formula	case	method	remark	result
interstitial H near the interface of amorphous SiO2 on amorphous InGaZnO4 (model 2)	1.5 Å into the amorphous SiO2 from interface 1, bonded to 1 O at charge +1, bonded to 1 O at charge -1	HISS	one site in one model; one charge is only metastable; includes a wider rearrangement of the stack; the H stays a proton, with its electrons on the stack's own atoms; its depth differs with its charge; the same calculation in HSE06 missed its lab check	trap energy ET − EV for the +1/-1 transition, with respect to the a-InGaZnO4 valence band 4.07 eV
substitutional tungsten (W_Ga) near the interface in an amorphous Al2O3-on-InGaZnO4 stack, both layers amorphous	distance from interface 1 into the amorphous InGaZnO4: 2.4 Å	HSE06	one site in one model; one charge is only metastable; the glass itself may hold the carrier; this method missed its lab check	trap energy ET − EV for the +3/+2 transition, with respect to the a-InGaZnO4 valence band 2.86 eV